YLiSi (space group P6̄2m) was studied in optB88-vdW, where its V/N equals 20.0 Å^3/atom. TiIrO₄ (space group Cmmm) was studied in PBE, where its formation energy per atom equals -1.85 eV per atom. Within r2SCAN, Cd substituting for As in a sheet of AsI3 (1 in 8) (remark: doubtful: it includes the strain energy of another functional's geometry) is found to have a substitution energy E_sub of -0.51 eV. A sheet of NbWSe4 (space group Pmmn) (1 layer) was studied in LDA (remark: doubtful: it includes the strain energy of another functional's geometry), where its formation energy per atom equals -0.68 eV per atom.